DFT results

| Compound | Symmetry | Method | Magnetization M [μB/atom] |
|---|---|---|---|
| EuBeSiO4 | I-4, #82 | r2SCAN+rVV10 | 1.00 |
| Sc6Co6Ni16Al | Fm-3m, #225 | DFT-r2SCAN | 0.44 |
| CsNa2Au3Bi2 | R-3m | r2SCAN+rVV10 | 0.00 |
| LiScO2 | R-3m, #166 | r2SCANh | 0.00 |
| elpasolite Cs2NaLaCl6 | - | DFT-HSE06 | 0.00 |
| La5CoSi4 | P-1, #2 | DFT-r2SCAN | 0.00 |
| Rb2HfSe3 | Cmc21, #36 | DFT-PBE | 0.00 |
| HfFeNi2B2 | Cmmm, #65 | DFT-r2SCAN | 0.00 |
| LaYAg2As4 | Cm, #8 | r2SCAN+rVV10 | 0.00 |
| Sr2MoO4 | Immm, #71 | r2SCAN+U | 0.00 |
| CsCr5Se8 | C2/m | DFT-PBE | 0.00 |
| antiperovskite Sr3SbN | Pm-3m, #221 | DFT-PBE | 0.00 |
| PdCl2 | P4/mmm, #123 | DFT-PBE | 0.00 |
| Fe6AuGa | R-3m | DFT-r2SCAN | 2.08 |
| IrTeI | Pnma | r2SCAN+rVV10 | 0.00 |
| LiHF2 | P3221, #154 | DFT-HSE06 | 0.00 |